Q: What does G0W0 from r2SCAN, with spin-orbit coupling where it matters, averaged at 300 K, over all directions give for aluminum arsenite in No. 62 (start: r²SCAN, carriers: holes)?
A: The direction-averaged hole mass from G0W0 is 2.729 m_0.

Q: What does G0W0 from r2SCAN, with spin-orbit coupling where it matters, averaged at 300 K, over all directions give for indium aluminum nitride (InAl2N3) in No. 36?
A: The direction-averaged hole mass from G0W0 is 1.70 m_0.

Task: estimate the G0W0 from r2SCAN, with spin-orbit coupling where it matters, averaged at 300 K, over all directions result for chalcopyrite silver gallium telluride.
Answer: direction-averaged hole mass from G0W0 0.355 m_0

Task: estimate the G0W0 from r2SCAN, with spin-orbit coupling where it matters, averaged at 300 K, over all directions result for magnesium gallium tin nitride (MgGa2SnN4) in No. 121.
Answer: direction-averaged hole mass from G0W0 1.063 m_0

Q: What does G0W0 from r2SCAN, with spin-orbit coupling where it matters, averaged at 300 K, over all directions give for strontium indium phosphide (SrIn2P2) in No. 194?
A: The direction-averaged hole mass from G0W0 is 0.203 m_0.

Q: What does G0W0 from r2SCAN, with spin-orbit coupling where it matters, averaged at 300 K, over all directions give for WZ aluminum arsenide?
A: The direction-averaged hole mass from G0W0 is 0.619 m_0.

Q: What does G0W0 from r2SCAN, with spin-orbit coupling where it matters, averaged at 300 K, over all directions give for rubidium metavanadate in No. 57?
A: The direction-averaged hole mass from G0W0 is 6.58 m_0.

Task: estimate the G0W0 from r2SCAN, with spin-orbit coupling where it matters, averaged at 300 K, over all directions result for hafnia in No. 29.
Answer: direction-averaged hole mass from G0W0 2.15 m_0